First-principles data

OH-terminated a-HfO2 (6.7 groups/nm²) with WCl5 dissociatively chemisorbed as WCl4* + Cl*, reaction WCl4* + H2 → WHCl3* + HCl, surface cell area 1.19 nm²; optB88-vdW//r2SCAN+rVV10 (remark: not checked against measurements; one patch of a glass that a learned potential made); activation barrier (from the adsorbed state) 1.23 eV; transition-state energy (relative to the separated reactants) 1.19 eV; reaction energy (from the separated reactants to the adsorbed products) 0.93 eV; reaction energy (from the separated reactants to the separated products) 1.43 eV; desorption energy of the gaseous product 0.49 eV
Ru(0001) precovered with one monolayer of H in threefold fcc hollows, tetrakis(ethylmethylamido)hafnium adsorbed, at a gas pressure of 10 Pa, in a 1.01 nm² simulation cell; transition-state theory on r2SCAN+rVV10 (remark: not checked against measurements; another reaction may be faster; crowded by its periodic images); log10 of the equilibrium fractional coverage by the intact molecule, ignoring reactions (250 °C) -4.1
bare W(110), reaction HfCl4 → HfCl3* + Cl* at a full inhibitor layer of (dimethylamino)dimethyl(3,3,3-trifluoropropyl)silane (bound by SiMe2(C2H4CF3)(NMe2) → SiC6H13NF3* + CH3*; 1.3 per nm²), less one molecule per cell,, 1.48 nm² cell; rev-vdW-DF2//r2SCAN+rVV10 (remark: not checked against measurements); transition-state energy (relative to the separated reactants) -2.38 eV; activation barrier (from the adsorbed state) 0.20 eV; shift of the transition-state energy by the inhibitor (inhibited less uninhibited surface, each at its best site) 0.23 eV; reaction energy (from the separated reactants to the adsorbed products) -2.69 eV
bare TiN(100), reaction [C7H8N]* + MoO2Cl2 → Cl* + [C7H8N]MoO2Cl at a full inhibitor layer of p-toluidine (bound by toluidine → C7H8N* + ½ H2; 5.6 per nm²), 1.78 nm² cell; optB88-vdW//r2SCAN+rVV10 (remark: not checked against measurements; other bonds change too; the top may be a constrained point on the way into the layer); transition-state energy (relative to the separated reactants) 4.68 eV
non-crystalline SiO2 with 4.1 surface OH groups per square nanometer, reaction C10H23Si* + H2 → C10H24Si + H* at a full inhibitor layer of (dimethylamino)dimethyl(octyl)silane (bound by SiMe2(nOct)(NMe2) + H* → SiC10H23* + C2H7N; 2.8 per nm²), at a gas pressure of 10 Pa, in a 1.45 nm² simulation cell; transition-state theory on rev-vdW-DF2//r2SCAN+rVV10 (remark: r2SCAN+rVV10 missed its lab check on layers' densities and losses; crowded by its periodic images; one patch of a glass that a learned potential made; the reference surface relaxed to a lower form; the slab has a lower form); Arrhenius activation energy of the reaction from the adsorbed state (250 °C) 2.31 eV; log10 of the rate constant of the reaction from the adsorbed state in s⁻¹ (250 °C) -11.3; log10 of the reverse rate constant in s⁻¹ (250 °C) -1.6; log10 of the reaction probability per collision (250 °C) -25.7
model of the native oxide film on cobalt, wurtzite CoO(0001) with bridging OH at a surface density of 5.7 nm⁻², reaction O-H* + Mo(cht)(CO)3 → O-Mo(CO)3(cht·H)* (Mo(cht)(CO)3 = tricarbonyl(cycloheptatriene)molybdenum), at a gas pressure of 10 Pa, in a 1.40 nm² simulation cell; transition-state theory on HSE06-D3(BJ)//r2SCAN+rVV10 (remark: r2SCAN+rVV10 missed its lab check on sticking probabilities; includes a rearrangement of the surface; the adsorbed molecule has a nearly broken bond; the product can fall back, so it assumes a further step that takes 1 s; with estimated vibrations); log10 of the net rate per site in s⁻¹, ignoring competing reactions (150 °C) -15.2; log10 of the net rate per site in s⁻¹, ignoring competing reactions (250 °C) -14.6; log10 of the net rate per site in s⁻¹, ignoring competing reactions (350 °C) -14.6; log10 of the net rate per site in s⁻¹, ignoring competing reactions (450 °C) -14.6
bare Cu(111) surface, reaction Si(OH)(OtBu)3 → C12H27O4Si* + H* (by O-H scission; Si(OH)(OtBu)3 = tris(tert-butoxy)(hydroxy)silane), surface cell area 1.48 nm²; optB88-vdW//r2SCAN+rVV10 (remark: not checked against measurements); reaction energy (from the separated reactants to the adsorbed products, with the surface annealed) -1.46 eV
OH-terminated a-WO3 (4.1 OH/nm²) as a model for tungsten native oxide, reaction C6H11* + H2 → C6H12 + H* at a full inhibitor layer of 3-hexyne (bound by hexyne + H* → C6H11*; 2.7 per nm²), surface cell area 1.46 nm²; HSE06-D3(BJ)//r2SCAN+rVV10 (remark: r2SCAN+rVV10 missed its lab check on layers' densities and losses; one patch of a glass that a learned potential made); reaction energy (from the separated reactants to the adsorbed products) -0.50 eV; reaction energy (from the separated reactants to the separated products) -0.45 eV; desorption energy of the gaseous product 0.05 eV
(2×1)-O/Mo(110) with 1/2 ML of O at 3-fold sites, reaction MoCl5 → MoCl4* + Cl* at a full inhibitor layer of butanethiol (bound by BuSH → C4H9S* + ½ H2; 5.0 per nm²), surface cell area 1.82 nm²; optB88-vdW//r2SCAN+rVV10 (remark: not checked against measurements; from a constrained structure, not a true saddle; the adsorbed precursor is ionized, so this holds only at about one per cell); activation barrier (from the adsorbed state) 2.96 eV
4H-SiC(0001) surface with each outermost Si atom capped by a single H, reaction Si-H* + Hf(MeCp)2Me(OMe) → Si-Hf(MeCp)2(OMe)* + CH4 (Hf(MeCp)2Me(OMe) = methoxo(methyl)bis(methylcyclopentadienyl)hafnium), at a gas pressure of 10 Pa, in a 0.98 nm² simulation cell; transition-state theory on r2SCAN+rVV10 (remark: this method missed its lab check on sticking probabilities; a lower path may exist; on the hexagonally stacked one of this polytype's two terraces); log10 of the net rate per site in s⁻¹, ignoring competing reactions (150 °C) -24.6; log10 of the net rate per site in s⁻¹, ignoring competing reactions (250 °C) -20.4; log10 of the net rate per site in s⁻¹, ignoring competing reactions (350 °C) -17.5; log10 of the net rate per site in s⁻¹, ignoring competing reactions (450 °C) -15.4
bare Pt(111) surface, reaction [C4H7O]* + Hf(NMe2)4 → NMe2* + [C4H7O]Hf(NMe2)3* (Hf(NMe2)4 = tetrakis(dimethylamido)hafnium) at a full inhibitor layer of butanal (bound by butanal → C4H7O* + ½ H2; 5.4 per nm²), at a gas pressure of 10 Pa, in a 1.67 nm² simulation cell; transition-state theory on r2SCAN+rVV10 (remark: not checked against measurements; a structure isn't fully relaxed; from a constrained structure, not a true saddle; the reference layer relaxed to a lower form; with estimated vibrations); log10 of the prefactor of the reaction from the adsorbed state in s⁻¹ (250 °C) 9.2; log10 of the rate constant of the reaction from the adsorbed state in s⁻¹ (250 °C) -18.5
distorted bare cubic TaN(100) surface, reaction Mo(cht)(CO)3 → C10H7MoO3* + H* (by C-H scission, on the surface's metal atoms; Mo(cht)(CO)3 = tricarbonyl(cycloheptatriene)molybdenum), at a gas pressure of 10 Pa, in a 1.54 nm² simulation cell; transition-state theory on r2SCAN+rVV10 (remark: this method missed its lab check on sticking probabilities; a structure isn't fully relaxed; its electronic state is in doubt; the adsorbed molecule has a nearly broken bond; the ideal slab's distortion is peculiar to this cell); Arrhenius activation energy of the reaction from the adsorbed state (250 °C) 0.83 eV; log10 of the prefactor of the reaction from the adsorbed state in s⁻¹ (250 °C) 13.4; log10 of the rate constant of the reaction from the adsorbed state in s⁻¹ (250 °C) 5.4
amorphous MoO3, OH coverage 4.1 nm⁻² (native MoOx model), reaction [C4H9O3P]H* + Ru(EtCp)2 → [C4H9O3P]Ru(EtCp)* + EtCpH (Ru(EtCp)2 = bis(ethylcyclopentadienyl)ruthenium) at a full inhibitor layer of butylphosphonic acid (bound by BuPO3H2 + OH* → PC4H10O3* + H2O; 3.4 per nm²), less one molecule per cell,, surface cell area 1.46 nm²; r2SCAN+rVV10 (remark: not checked against measurements; may be too low, as electrons probably enter the slab's coarsely sampled conduction band; one patch of a glass that a learned potential made; the reference layer relaxed to a lower form); reaction energy (from the separated reactants to the adsorbed products) 0.04 eV; reaction energy (from the separated reactants to the separated products) 1.80 eV
hydroxylated hexagonal La2O3(0001), with 10.0 OH per nm², reaction [C4H9S]* + MoO2Cl2 → Cl* + [C4H9S]MoO2Cl at a full inhibitor layer of butanethiol (bound by BuSH + OH* → C4H9S* + H2O; 5.8 per nm²), less one molecule per cell,, 1.20 nm² cell; HSE06-D3(BJ)//r2SCAN+rVV10 (remark: not checked against measurements; other bonds change too; the slab has a lower form; the surface has many forms, and lower ones may exist); reaction energy (from the separated reactants to the separated products) -0.03 eV
amorphous Al2O3 with 7.2 OH per nm², WCl5 adsorbed on a full inhibitor layer of acetylacetone (enol) (bound by Hacac + OH* → C5H7O2* + H2O; 3.6 per nm²), less one molecule per cell,, 1.11 nm² cell, gas at 10 Pa; transition-state theory on optB88-vdW//r2SCAN+rVV10 (remark: not checked against measurements; one patch of a glass that a learned potential made; the slab has a lower form; with estimated vibrations); log10 of the equilibrium fractional coverage by the intact molecule, ignoring reactions (400 °C) -4.3
(2×1)-reconstructed Si(100) with each dimer capped by one NH2 and one H (NH2 groups all on the same side of the row), reaction N-H* + MoOCl4 → N-MoOCl3* + HCl, at a gas pressure of 10 Pa, in a 1.18 nm² simulation cell; transition-state theory on optB88-vdW//r2SCAN+rVV10 (remark: r2SCAN+rVV10 missed its lab check on sticking probabilities; an electron probably moves on adsorption; the path was followed in a higher electronic state); Arrhenius activation energy of the reaction from the adsorbed state (250 °C) 0.58 eV; log10 of the rate constant of the reaction from the adsorbed state in s⁻¹ (250 °C) 5.8
(0001) surface of β-Si3N4 bearing 6.0 Si-H bonds and 6.0 NH groups per square nanometer, reaction N-H* + Hf(NMe2)4 → N-Hf(NMe2)3* + HNMe2 (Hf(NMe2)4 = tetrakis(dimethylamido)hafnium), surface cell area 1.50 nm²; rev-vdW-DF2//r2SCAN+rVV10 (remark: r2SCAN+rVV10 missed its lab check on barriers); activation barrier (from the adsorbed state) 0.99 eV; transition-state energy (relative to the separated reactants) 0.34 eV
non-crystalline InGaZnO4 with 6.9 surface OH groups per square nanometer, reaction MoOCl4 → MoOCl3* + Cl*, surface cell area 1.16 nm²; ωB97M-V//r2SCAN+rVV10 (remark: not checked against measurements; one patch of a glass that a learned potential made; other bonds change too; the slab has a lower form); reaction energy (from the separated reactants to the adsorbed products) -2.35 eV
Si0.5Ge0.5(100)-(2×1) slab with one H adsorbed on each atom of the surface dimers, reaction Si-H* + RuCp2 → Si-Ru(C5H5)* + CpH (with further changes of bonds; RuCp2 = bis(cyclopentadienyl)ruthenium), surface cell area 1.22 nm²; r2SCAN+rVV10 (remark: one random arrangement of the alloy; other bonds change too); length of the new Ru-Si bond in the product 2.32 Å
Cu2O(100) with 5.6 bridging OH per nm² (a model of copper's native oxide), reaction Ru(EtCp)2 → C14H17Ru* + H* (by C-H scission, and then H2O leaves to the gas; Ru(EtCp)2 = bis(ethylcyclopentadienyl)ruthenium) at a full inhibitor layer of 3-hexyne (bound by hexyne + H* → C6H11*; 2.8 per nm²), 1.43 nm² cell, gas at 10 Pa; transition-state theory on HSE06-D3(BJ)//r2SCAN+rVV10 (remark: not checked against measurements; from a constrained structure, not a true saddle; the highest top is that of the by-product's leaving; with estimated vibrations); log10 of the net rate per site in s⁻¹, ignoring competing reactions (150 °C) -23.2; log10 of the net rate per site in s⁻¹, ignoring competing reactions (250 °C) -18.9; log10 of the net rate per site in s⁻¹, ignoring competing reactions (350 °C) -15.9
hydroxylated monoclinic ZrO2(-111) (4.5 bridging OH per nm²) bearing the product of O-H* + MoOF4 → O-MoOF3* + HF, H2 adsorbed, at a gas pressure of 10 Pa, in a 1.33 nm² simulation cell; transition-state theory on ωB97M-V//r2SCAN+rVV10 (remark: not checked against measurements; includes a rearrangement of the surface); log10 of the equilibrium fractional coverage by the intact molecule, ignoring reactions (250 °C) -9.2
bare Rh(111) surface, RuO4 adsorbed, surface cell area 0.99 nm²; r2SCAN+rVV10 (remark: a bond of the adsorbed molecule is much longer than in the gas; r2SCAN+rVV10's magnetism here may be an artefact); shortest distance from the molecule's Ru to the surface's Rh 2.41 Å; shortest distance from the molecule's O to the surface's Rh 2.02 Å; elongation of the molecule's most stretched Ru-O bond on adsorption 21 %; net Bader charge of the adsorbed molecule -1.58 e
bare (110) face of NiAl, reaction HfCl4 → HfCl3* + Cl* at a full inhibitor layer of butanethiol (bound by BuSH → C4H9S* + ½ H2; 6.5 per nm²), at a gas pressure of 10 Pa, in a 0.92 nm² simulation cell; transition-state theory on optB88-vdW//r2SCAN+rVV10 (remark: not checked against measurements; an inhibitor lifts off the surface, over an unknown barrier; from a constrained structure, not a true saddle; includes a rearrangement of the surface; its electronic state is in doubt; the final products' energy is unknown; the inhibitors move aside, over an unknown barrier; with estimated vibrations); log10 of the net rate per site in s⁻¹, ignoring competing reactions (150 °C) -31.1; log10 of the net rate per site in s⁻¹, ignoring competing reactions (250 °C) -25.2; log10 of the net rate per site in s⁻¹, ignoring competing reactions (350 °C) -21.2